Relaxed structures from a DFT study of the reaction O-H* + Ni(iPr-amd)2 → O-Ni(iPr-amd)* + HiPr-amd (first ligand exchange; iPr-amd = N,N'-diisopropylacetamidinato) on hydroxylated monoclinic HfO2(-111), with 2.3 terminal OH and 2.3 bridging OH per nm²

They can include metastable forms and reference structures, such as a clean host or a free molecule. Learned potentials proposed many of the starting structures, and made any amorphous part.

A slab (C8H28Hf36N2NiO78), relaxed in r2SCAN+rVV10 with the first 45 atoms held:
153
Lattice="11.8704 0 0 -4.9449 11.0328 0 0 0 30" pbc="T T F"
H 5.751 0.775 6.004
H 0.148 4.439 6
H 6.411 8.122 6.001
O 6.536 0.742 6.556
O 0.933 4.409 6.553
O 7.196 8.091 6.554
H 7.313 2.317 6.789
H 1.708 5.995 6.787
H -3.897 9.674 6.787
O 7.827 3.063 7.194
O 2.221 6.74 7.193
O -3.384 10.418 7.194
O 10.59 0.437 7.717
O 4.985 4.115 7.717
O -0.62 7.793 7.717
O 4.18 0.523 7.891
O -1.425 4.201 7.891
O 4.84 7.878 7.891
O 1.743 1.992 8.309
Hf 9.5 2.307 8.263
O 8.008 5.67 8.308
Hf 3.895 5.984 8.263
O 2.403 9.348 8.307
Hf -1.71 9.662 8.263
Hf 6.26 0.164 8.485
O 8.253 0.694 8.528
Hf 3.756 2.563 8.468
Hf 0.655 3.841 8.484
O 2.648 4.372 8.528
Hf -1.849 6.241 8.467
Hf 6.92 7.519 8.484
O -2.957 8.05 8.527
Hf 4.416 9.918 8.467
Hf 0.508 0.409 8.787
Hf 6.774 4.087 8.787
Hf 1.168 7.764 8.787
O 5.817 2.115 9.188
O 0.213 5.793 9.187
O 6.478 9.47 9.187
O -0.555 2.245 9.378
O 5.71 5.923 9.378
O 0.105 9.6 9.378
O 8.502 3.201 9.729
O 2.897 6.879 9.728
O -2.708 10.556 9.728
O 3.696 2.763 10.434
O -1.903 6.438 10.432
O 4.358 10.123 10.435
O 6.611 0.146 10.788
O 1.008 3.824 10.789
O 7.274 7.513 10.787
O 0.205 0.297 10.937
O 6.466 3.976 10.941
O 0.867 7.655 10.939
Hf 5.492 1.978 11.294
Hf -0.108 5.652 11.294
Hf 6.146 9.333 11.294
Hf -0.272 2.274 11.547
O 4.226 0.41 11.621
O -1.377 4.09 11.625
Hf 6 5.957 11.558
O 4.883 7.77 11.605
Hf 0.391 9.627 11.55
O 9.622 1.683 11.675
O 4.023 5.357 11.688
O -1.59 9.036 11.675
Hf -2.695 10.854 11.744
Hf 8.508 3.504 11.758
Hf 2.914 7.175 11.759
Hf 8.359 0.121 11.985
Hf 2.755 3.793 11.987
Hf -2.848 7.461 11.976
O 8.035 5.479 12.343
O 1.766 1.789 12.356
O 2.428 9.152 12.361
O 7.234 1.951 12.503
O 1.637 5.63 12.505
O -3.977 9.31 12.519
O 4.538 2.993 12.844
O -1.046 6.685 12.838
O 5.211 10.368 12.847
O -0.288 2.51 13.583
O 5.988 6.24 13.58
O 0.366 9.867 13.588
O 8.806 3.521 13.923
O 3.202 7.217 13.941
O -2.412 10.876 13.915
O 2.405 3.642 14.084
O -3.16 7.34 14.069
O 3.08 11.014 14.083
Hf 1.466 1.679 14.514
Hf 7.711 5.386 14.545
Hf 2.14 9.031 14.517
O 5.586 1.373 14.738
O -0.008 5.061 14.716
O 6.254 8.761 14.742
Hf -3.63 9.283 14.74
Hf 7.584 1.93 14.793
Hf 4.484 3.199 14.805
Hf 1.991 5.611 14.788
Hf -1.107 6.877 14.801
Hf 5.146 10.566 14.811
O 0.246 0.089 15.038
Hf -1.268 3.471 15.027
O 6.494 3.752 14.961
O 0.893 7.454 15.007
Hf -0.605 10.813 15.041
Hf 5.035 7.117 15.115
O 9.652 1.568 15.424
O 4.04 5.221 15.352
O -1.591 8.925 15.447
O 3.253 1.649 15.584
O -2.324 5.339 15.58
O 3.92 9.043 15.592
O 6.735 6.328 16.048
O 0.413 2.717 16.114
O 1.072 10.069 16.117
H 0.928 3.468 16.502
H 1.579 10.828 16.503
O 7.273 1.405 16.743
O 1.681 5.083 16.736
O 7.967 8.703 16.755
H -3.052 8.525 17.17
H 8.082 1.368 17.26
H 5.857 4.304 17.292
H 2.466 5.124 17.288
Ni 6.57 7.591 17.39
H 4.144 4.185 17.742
H 4.173 10.602 17.772
C 5.162 4.249 18.131
H 6.689 10.528 18.135
N 5.153 6.738 18.311
H 9.832 0.979 18.594
N 5.823 8.762 18.606
H 5.37 3.336 18.692
C 4.672 10.945 18.682
H 7.496 5.42 18.906
C 5.977 10.179 18.889
C 5.342 5.461 19.03
C 5.021 7.854 19.091
H 3.974 10.809 19.51
C 6.725 5.417 19.683
H 4.58 5.423 19.821
H 3.218 7.373 20.115
H 6.845 4.507 20.276
H 6.892 6.279 20.332
C 4.134 7.938 20.288
C 6.593 10.433 20.261
H -0.116 0.463 20.381
H -4.344 9.879 20.371
H 3.879 8.969 20.516
H 5.915 10.131 21.063
H 4.634 7.513 21.163

A slab (C8H28Hf36N2NiO78, net moment 2 μB), relaxed in r2SCAN+rVV10 with the first 45 atoms held:
153
Lattice="11.8704 0 0 -4.9449 11.0328 0 0 0 30" pbc="T T F"
H 5.751 0.775 6.004
H 0.148 4.439 6
H 6.411 8.122 6.001
O 6.536 0.742 6.556
O 0.933 4.409 6.553
O 7.196 8.091 6.554
H 7.313 2.317 6.789
H 1.708 5.995 6.787
H -3.897 9.674 6.787
O 7.827 3.063 7.194
O 2.221 6.74 7.193
O -3.384 10.418 7.194
O 10.59 0.437 7.717
O 4.985 4.115 7.717
O -0.62 7.793 7.717
O 4.18 0.523 7.891
O -1.425 4.201 7.891
O 4.84 7.878 7.891
O 1.743 1.992 8.309
Hf 9.5 2.307 8.263
O 8.008 5.67 8.308
Hf 3.895 5.984 8.263
O 2.403 9.348 8.307
Hf -1.71 9.662 8.263
Hf 6.26 0.164 8.485
O 8.253 0.694 8.528
Hf 3.756 2.563 8.468
Hf 0.655 3.841 8.484
O 2.648 4.372 8.528
Hf -1.849 6.241 8.467
Hf 6.92 7.519 8.484
O -2.957 8.05 8.527
Hf 4.416 9.918 8.467
Hf 0.508 0.409 8.787
Hf 6.774 4.087 8.787
Hf 1.168 7.764 8.787
O 5.817 2.115 9.188
O 0.213 5.793 9.187
O 6.478 9.47 9.187
O -0.555 2.245 9.378
O 5.71 5.923 9.378
O 0.105 9.6 9.378
O 8.502 3.201 9.729
O 2.897 6.879 9.728
O -2.708 10.556 9.728
O 3.696 2.764 10.434
O -1.903 6.445 10.434
O 4.362 10.12 10.432
O 6.611 0.145 10.786
O 1.009 3.825 10.787
O 7.275 7.516 10.793
O 0.208 0.296 10.94
O 6.467 3.98 10.944
O 0.863 7.651 10.939
Hf 5.491 1.981 11.293
Hf -0.11 5.654 11.293
Hf 6.152 9.328 11.29
Hf -0.27 2.276 11.545
Hf 0.388 9.627 11.54
O 4.223 0.411 11.615
O -1.378 4.091 11.615
Hf 5.993 5.964 11.584
O 4.881 7.77 11.6
O 9.626 1.681 11.676
O 4.02 5.352 11.684
O -1.594 9.036 11.673
Hf -2.698 10.851 11.749
Hf 8.508 3.507 11.753
Hf 2.917 7.165 11.762
Hf 8.362 0.121 11.97
Hf 2.755 3.792 11.985
Hf -2.851 7.466 11.984
O 8.034 5.485 12.341
O 2.428 9.141 12.349
O 1.771 1.79 12.358
O 7.234 1.956 12.494
O 1.632 5.627 12.51
O -3.984 9.308 12.539
O 4.544 2.994 12.846
O -1.05 6.681 12.844
O 5.221 10.35 12.843
O -0.277 2.53 13.575
O 5.966 6.251 13.603
O 0.361 9.871 13.572
O 8.813 3.514 13.912
O -2.404 10.872 13.921
O 3.213 7.188 13.957
O 3.079 11.027 14.047
O 2.423 3.655 14.083
O -3.158 7.353 14.086
Hf 1.471 1.687 14.513
Hf 7.699 5.38 14.518
Hf 2.13 9.022 14.483
O -0.005 5.068 14.734
O 5.595 1.377 14.754
Hf 7.593 1.92 14.772
Hf 4.494 3.205 14.809
Hf 1.997 5.605 14.795
Hf -1.106 6.874 14.805
Hf -3.619 9.288 14.777
Hf 5.154 10.582 14.793
O 6.275 8.774 14.884
O 0.256 0.101 15.009
Hf -1.265 3.474 15.026
O 6.507 3.734 14.971
O 0.899 7.444 15.022
Hf -0.595 10.818 15.033
Hf 5.023 7.148 15.227
O 9.667 1.566 15.412
O 4.045 5.206 15.446
O -1.568 8.928 15.454
O 3.898 9.075 15.501
O 3.261 1.659 15.583
O -2.33 5.338 15.581
O 6.74 6.296 16.009
O 0.414 2.717 16.101
O 1.076 10.058 16.092
H 0.927 3.479 16.485
H 1.608 10.809 16.47
O 7.35 1.291 16.715
O 1.7 5.011 16.741
O -3.764 8.796 16.871
H 8.198 1.234 17.165
H 2.548 4.878 17.174
H -2.841 8.772 17.152
H 6.444 3.715 17.462
H 4.848 9.697 17.483
Ni 7.061 7.329 17.562
N 5.027 7.666 17.696
H 2.502 8.687 17.746
H 4.854 3.671 18.231
C 4.6 8.971 18.261
C 5.93 3.627 18.419
C 3.107 9.11 18.547
C 4.978 6.588 18.57
H 2.846 10.168 18.624
H 8.436 4.699 18.699
N 6.142 6.043 18.721
H 2.843 6.385 18.666
H 6.164 2.648 18.838
C 6.386 4.748 19.348
C 3.724 6.133 19.252
H 6.502 9.326 19.256
H 3.742 5.061 19.438
H 2.828 8.637 19.49
C 5.433 9.328 19.49
C 7.875 4.639 19.637
H 5.173 10.328 19.844
H 8.107 3.687 20.116
H 3.633 6.628 20.223
H 5.834 4.697 20.296
H 8.209 5.447 20.29
H 5.258 8.626 20.311

A slab (C8H28Hf36N2NiO78), relaxed in r2SCAN+rVV10 with the first 45 atoms held:
153
Lattice="11.8704 0 0 -4.9449 11.0328 0 0 0 30" pbc="T T F"
H 5.751 0.775 6.004
H 0.148 4.439 6
H 6.411 8.122 6.001
O 6.536 0.742 6.556
O 0.933 4.409 6.553
O 7.196 8.091 6.554
H 7.313 2.317 6.789
H 1.708 5.995 6.787
H -3.897 9.674 6.787
O 7.827 3.063 7.194
O 2.221 6.74 7.193
O -3.384 10.418 7.194
O 10.59 0.437 7.717
O 4.985 4.115 7.717
O -0.62 7.793 7.717
O 4.18 0.523 7.891
O -1.425 4.201 7.891
O 4.84 7.878 7.891
O 1.743 1.992 8.309
Hf 9.5 2.307 8.263
O 8.008 5.67 8.308
Hf 3.895 5.984 8.263
O 2.403 9.348 8.307
Hf -1.71 9.662 8.263
Hf 6.26 0.164 8.485
O 8.253 0.694 8.528
Hf 3.756 2.563 8.468
Hf 0.655 3.841 8.484
O 2.648 4.372 8.528
Hf -1.849 6.241 8.467
Hf 6.92 7.519 8.484
O -2.957 8.05 8.527
Hf 4.416 9.918 8.467
Hf 0.508 0.409 8.787
Hf 6.774 4.087 8.787
Hf 1.168 7.764 8.787
O 5.817 2.115 9.188
O 0.213 5.793 9.187
O 6.478 9.47 9.187
O -0.555 2.245 9.378
O 5.71 5.923 9.378
O 0.105 9.6 9.378
O 8.502 3.201 9.729
O 2.897 6.879 9.728
O -2.708 10.556 9.728
O 3.695 2.76 10.434
O -1.905 6.435 10.43
O 4.356 10.115 10.435
O 6.612 0.143 10.788
O 1.007 3.823 10.79
O 7.27 7.511 10.791
O 0.204 0.296 10.935
O 6.468 3.978 10.945
O 0.868 7.655 10.937
Hf 5.494 1.977 11.293
Hf -0.109 5.652 11.294
Hf 6.147 9.331 11.293
Hf -0.274 2.273 11.545
Hf 0.391 9.626 11.548
O 4.227 0.411 11.621
O -1.379 4.09 11.628
Hf 5.997 5.957 11.586
O 4.888 7.766 11.621
O 9.618 1.683 11.669
O 4.022 5.353 11.681
O -1.59 9.04 11.67
Hf -2.695 10.855 11.741
Hf 8.505 3.507 11.758
Hf 2.92 7.171 11.757
Hf 8.36 0.121 11.982
Hf 2.756 3.79 11.982
Hf -2.849 7.465 11.972
O 1.768 1.788 12.354
O 8.035 5.484 12.351
O 2.431 9.143 12.362
O 7.232 1.952 12.504
O 1.644 5.634 12.499
O -3.978 9.314 12.516
O 4.544 2.995 12.841
O -1.046 6.698 12.822
O 5.212 10.366 12.841
O -0.294 2.489 13.578
O 5.96 6.195 13.618
O 0.372 9.872 13.584
O 8.796 3.514 13.921
O -2.412 10.874 13.917
O 3.213 7.205 13.963
O 2.403 3.637 14.077
O -3.155 7.348 14.064
O 3.081 11.014 14.076
Hf 1.463 1.679 14.509
Hf 7.703 5.391 14.55
Hf 2.142 9.025 14.506
O -0.013 5.049 14.641
O 5.592 1.366 14.739
Hf -3.627 9.288 14.738
Hf 7.584 1.93 14.792
Hf 4.488 3.189 14.801
Hf 1.982 5.603 14.773
Hf -1.104 6.87 14.784
O 6.249 8.761 14.766
Hf 5.143 10.566 14.804
O 0.242 0.091 15.028
Hf -1.271 3.475 15.013
O 6.496 3.75 15.019
O 0.891 7.451 14.989
Hf -0.603 10.806 15.039
Hf 5.008 7.101 15.201
O 9.649 1.565 15.43
O 4.022 5.178 15.393
O -1.573 8.917 15.429
O 3.256 1.648 15.582
O -2.306 5.333 15.569
O 3.907 9.057 15.598
O 6.84 6.414 16.044
O 0.406 2.724 16.105
O 1.077 10.059 16.124
H 0.899 3.494 16.486
H 1.589 10.828 16.487
O 7.289 1.368 16.742
O 1.542 5.138 16.709
O -3.803 8.85 16.808
H -2.942 8.559 17.127
H 8.122 1.362 17.22
H 2.256 5.196 17.346
Ni 6.569 7.804 17.251
H 6.04 10.859 17.608
N 4.926 7.012 17.668
H 3.724 4.431 17.751
H 5.952 5.254 17.877
H 2.533 8.758 18.073
C 4.545 8.19 18.347
N 5.557 8.99 18.278
C 5.223 5.79 18.49
H 3.645 10.962 18.497
C 5.75 10.404 18.569
C 4.047 4.847 18.704
C 3.168 8.363 18.876
C 9.478 0.108 19.104
H 9.692 1.179 19.096
H -4.051 10.05 19.069
H 3.204 5.32 19.214
H 2.763 7.39 19.15
H 4.373 4.011 19.327
C 6.95 10.549 19.497
H 0.26 0.572 19.635
H 6.752 6.785 19.679
H 3.112 9.035 19.728
C 5.876 6.148 19.823
H 4.314 10.855 20.135
H 6.195 5.237 20.331
H 5.18 6.676 20.482
H 6.728 10.108 20.472

A slab (C8H28Hf36N2NiO78, net moment 2 μB), relaxed in r2SCAN+rVV10 with the first 45 atoms held:
153
Lattice="11.8704 0 0 -4.9449 11.0328 0 0 0 30" pbc="T T F"
H 5.751 0.775 6.004
H 0.148 4.439 6
H 6.411 8.122 6.001
O 6.536 0.742 6.556
O 0.933 4.409 6.553
O 7.196 8.091 6.554
H 7.313 2.317 6.789
H 1.708 5.995 6.787
H -3.897 9.674 6.787
O 7.827 3.063 7.194
O 2.221 6.74 7.193
O -3.384 10.418 7.194
O 10.59 0.437 7.717
O 4.985 4.115 7.717
O -0.62 7.793 7.717
O 4.18 0.523 7.891
O -1.425 4.201 7.891
O 4.84 7.878 7.891
O 1.743 1.992 8.309
Hf 9.5 2.307 8.263
O 8.008 5.67 8.308
Hf 3.895 5.984 8.263
O 2.403 9.348 8.307
Hf -1.71 9.662 8.263
Hf 6.26 0.164 8.485
O 8.253 0.694 8.528
Hf 3.756 2.563 8.468
Hf 0.655 3.841 8.484
O 2.648 4.372 8.528
Hf -1.849 6.241 8.467
Hf 6.92 7.519 8.484
O -2.957 8.05 8.527
Hf 4.416 9.918 8.467
Hf 0.508 0.409 8.787
Hf 6.774 4.087 8.787
Hf 1.168 7.764 8.787
O 5.817 2.115 9.188
O 0.213 5.793 9.187
O 6.478 9.47 9.187
O -0.555 2.245 9.378
O 5.71 5.923 9.378
O 0.105 9.6 9.378
O 8.502 3.201 9.729
O 2.897 6.879 9.728
O -2.708 10.556 9.728
O 3.699 2.767 10.43
O -1.904 6.45 10.433
O 4.368 10.13 10.438
O 6.618 0.144 10.791
O 1.008 3.826 10.781
O 7.276 7.519 10.792
O 0.202 0.291 10.942
O 6.47 3.983 10.946
O 0.864 7.655 10.937
Hf 5.497 1.978 11.289
Hf -0.113 5.654 11.289
Hf 6.152 9.328 11.293
Hf -0.272 2.276 11.542
Hf 0.387 9.629 11.54
O 4.221 0.412 11.6
O -1.382 4.091 11.606
Hf 6 5.964 11.585
O 4.88 7.768 11.589
O 9.63 1.674 11.698
O 4.024 5.355 11.693
O -1.597 9.038 11.683
Hf -2.699 10.85 11.745
Hf 8.505 3.516 11.765
Hf 2.917 7.169 11.755
Hf 8.364 0.117 11.986
Hf 2.756 3.795 11.972
Hf -2.857 7.462 11.99
O 1.77 1.79 12.343
O 8.036 5.493 12.354
O 2.433 9.143 12.353
O 7.234 1.959 12.497
O 1.631 5.629 12.498
O -3.992 9.307 12.551
O 4.544 2.99 12.833
O -1.055 6.681 12.837
O 5.215 10.292 12.886
O -0.275 2.549 13.566
O 5.979 6.283 13.602
O 0.381 9.898 13.566
O 8.811 3.514 13.92
O 3.197 7.189 13.946
O -2.38 10.889 13.913
O 8.028 0.01 14.065
O 2.419 3.65 14.062
O -3.159 7.375 14.099
Hf 1.474 1.701 14.495
Hf 2.129 9.03 14.486
Hf 7.682 5.424 14.581
O 5.609 1.385 14.736
O 0.001 5.067 14.71
Hf 7.597 1.943 14.781
Hf 4.497 3.196 14.79
Hf 1.983 5.599 14.776
Hf -1.1 6.876 14.796
Hf -3.55 9.319 14.782
Hf 5.15 10.603 14.831
O 0.255 0.115 14.925
Hf -1.266 3.486 15.018
O 6.499 3.758 14.994
O 0.904 7.447 15.02
Hf -0.578 10.837 15.033
Hf 4.952 7.094 15.211
O 6.309 8.802 15.165
O 9.67 1.572 15.426
O 4.047 5.182 15.386
O -1.518 8.924 15.394
O 3.894 9.076 15.502
O 3.269 1.663 15.575
O -2.31 5.343 15.571
O 0.418 2.718 16.087
O 6.787 6.386 16.052
O 1.086 10.078 16.101
H 0.935 3.474 16.477
H 1.61 10.844 16.46
O 7.327 1.334 16.73
O 1.707 4.993 16.715
O -3.613 9.108 16.884
Ni 6.598 8.097 17.109
H 8.16 1.307 17.21
H 2.548 4.885 17.166
H -2.756 8.813 17.205
H 11.123 0.727 17.327
N 4.698 7.311 17.472
H 4.984 5.284 17.697
C 4.364 8.505 18.129
H 2.278 8.059 18.171
H 2.662 9.779 18.184
N 5.372 9.304 18.252
C 11.276 0.508 18.384
C 4.884 6.136 18.374
H 0.402 0.077 18.49
H 7.051 6.333 18.51
C 2.966 8.802 18.565
H 2.751 5.896 18.826
H 4.283 11.016 18.79
H -0.626 1.463 18.913
C 5.286 10.591 18.941
C 6.182 6.254 19.176
C 3.718 5.884 19.328
H 2.879 8.835 19.654
H 3.846 4.91 19.804
H 6.341 5.358 19.781
H 6.154 7.113 19.852
H 3.692 6.633 20.124
C 5.496 10.367 20.438
H 6.488 9.943 20.61
H 4.753 9.683 20.853
H 10.375 0.281 20.976

A slab (C8H28Hf36N2NiO78, net moment 2 μB), relaxed in r2SCAN+rVV10 with the first 45 atoms held:
153
Lattice="11.8704 0 0 -4.9449 11.0328 0 0 0 30" pbc="T T F"
H 5.751 0.775 6.004
H 0.148 4.439 6
H 6.411 8.122 6.001
O 6.536 0.742 6.556
O 0.933 4.409 6.553
O 7.196 8.091 6.554
H 7.313 2.317 6.789
H 1.708 5.995 6.787
H -3.897 9.674 6.787
O 7.827 3.063 7.194
O 2.221 6.74 7.193
O -3.384 10.418 7.194
O 10.59 0.437 7.717
O 4.985 4.115 7.717
O -0.62 7.793 7.717
O 4.18 0.523 7.891
O -1.425 4.201 7.891
O 4.84 7.878 7.891
O 1.743 1.992 8.309
Hf 9.5 2.307 8.263
O 8.008 5.67 8.308
Hf 3.895 5.984 8.263
O 2.403 9.348 8.307
Hf -1.71 9.662 8.263
Hf 6.26 0.164 8.485
O 8.253 0.694 8.528
Hf 3.756 2.563 8.468
Hf 0.655 3.841 8.484
O 2.648 4.372 8.528
Hf -1.849 6.241 8.467
Hf 6.92 7.519 8.484
O -2.957 8.05 8.527
Hf 4.416 9.918 8.467
Hf 0.508 0.409 8.787
Hf 6.774 4.087 8.787
Hf 1.168 7.764 8.787
O 5.817 2.115 9.188
O 0.213 5.793 9.187
O 6.478 9.47 9.187
O -0.555 2.245 9.378
O 5.71 5.923 9.378
O 0.105 9.6 9.378
O 8.502 3.201 9.729
O 2.897 6.879 9.728
O -2.708 10.556 9.728
O 3.7 2.767 10.43
O -1.905 6.45 10.433
O 4.369 10.13 10.439
O 6.618 0.144 10.791
O 1.008 3.826 10.781
O 7.276 7.519 10.792
O 0.202 0.291 10.942
O 6.47 3.983 10.946
O 0.864 7.655 10.937
Hf 5.497 1.978 11.289
Hf -0.114 5.654 11.289
Hf 6.152 9.328 11.293
Hf -0.272 2.276 11.542
Hf 0.387 9.63 11.539
O 4.221 0.412 11.599
O -1.382 4.091 11.607
Hf 6 5.964 11.585
O 4.88 7.768 11.589
O 9.63 1.674 11.698
O 4.024 5.355 11.693
O -1.597 9.038 11.684
Hf -2.7 10.85 11.745
Hf 8.505 3.516 11.765
Hf 2.917 7.169 11.755
Hf 8.364 0.117 11.986
Hf 2.756 3.794 11.972
Hf -2.857 7.462 11.99
O 1.77 1.789 12.343
O 8.035 5.493 12.354
O 2.432 9.143 12.352
O 7.234 1.958 12.497
O 1.631 5.629 12.498
O -3.992 9.307 12.551
O 4.544 2.99 12.833
O -1.055 6.681 12.837
O 5.215 10.292 12.886
O -0.275 2.548 13.565
O 5.978 6.284 13.602
O 0.382 9.899 13.566
O 8.811 3.514 13.921
O 3.197 7.19 13.945
O -2.379 10.889 13.913
O 8.028 0.01 14.065
O 2.418 3.65 14.062
O -3.159 7.375 14.099
Hf 1.474 1.701 14.495
Hf 2.128 9.03 14.486
Hf 7.681 5.424 14.581
O 5.609 1.385 14.738
O 0.001 5.066 14.71
Hf 7.597 1.943 14.782
Hf 4.497 3.196 14.79
Hf 1.983 5.599 14.775
Hf -1.1 6.875 14.796
Hf -3.55 9.319 14.782
Hf 5.15 10.603 14.831
O 0.255 0.114 14.925
Hf -1.266 3.486 15.017
O 6.498 3.758 14.994
O 0.904 7.446 15.02
Hf -0.578 10.837 15.033
Hf 4.951 7.095 15.211
O 6.309 8.801 15.166
O 9.67 1.573 15.426
O 4.046 5.182 15.385
O -1.517 8.924 15.393
O 3.894 9.076 15.499
O 3.268 1.662 15.574
O -2.31 5.343 15.571
O 0.417 2.717 16.087
O 6.783 6.385 16.052
O 1.086 10.076 16.101
H 0.935 3.474 16.476
H 1.611 10.841 16.462
O 7.328 1.333 16.731
O 1.706 4.989 16.713
O -3.61 9.108 16.884
Ni 6.598 8.099 17.108
H 8.162 1.307 17.21
H 2.547 4.88 17.164
H -2.752 8.812 17.201
H 11.099 0.747 17.328
N 4.691 7.318 17.47
H 4.97 5.291 17.694
C 4.365 8.513 18.129
H 2.273 8.088 18.166
H 2.675 9.804 18.21
N 5.376 9.308 18.251
H 0.408 0.074 18.447
C 11.281 0.511 18.377
C 4.869 6.142 18.371
H 7.036 6.332 18.52
C 2.97 8.817 18.571
H 2.733 5.916 18.81
H 4.297 11.017 18.822
H -0.601 1.458 18.921
C 5.302 10.59 18.949
C 6.163 6.254 19.181
C 3.697 5.892 19.318
H 2.887 8.83 19.661
H 3.814 4.912 19.786
H 6.317 5.355 19.783
H 6.134 7.111 19.859
H 3.673 6.632 20.121
C 5.543 10.353 20.439
H 6.539 9.927 20.586
H 4.81 9.664 20.861
H 10.434 0.262 20.987

A molecule (C8H18N2), relaxed in r2SCAN+rVV10:
28
C8H18N2
H -0.629 -2.19 1.016
C -3.112 -1.542 0.706
C -1.933 -0.865 0.026
C -1.855 -1.214 -1.458
N -0.714 -1.228 0.734
C 0.455 -0.521 0.592
C 1.641 -1.153 1.285
N 0.447 0.583 -0.053
C 1.642 1.396 -0.14
C 1.965 1.638 -1.612
C 1.398 2.717 0.584
H -4.045 -1.273 0.21
H -3.016 -2.631 0.655
H -3.18 -1.253 1.756
H -2.021 0.219 0.122
H -0.988 -0.732 -1.909
H -1.771 -2.296 -1.592
H -2.751 -0.875 -1.981
H 2.457 -1.32 0.581
H 2.017 -0.502 2.075
H 1.376 -2.108 1.737
H 2.517 0.915 0.323
H 2.842 2.278 -1.721
H 1.115 2.12 -2.1
H 2.158 0.694 -2.126
H 0.537 3.224 0.144
H 1.183 2.547 1.641
H 2.268 3.373 0.508
